First-principles data

(F_S–V_S) pair, both in one S plane, in free-standing trigonal-prismatic (2H) monolayer WS<sub>2</sub> by rev-vdW-DF2 -> most stable charge with Fermi level in mid gap 0.00 e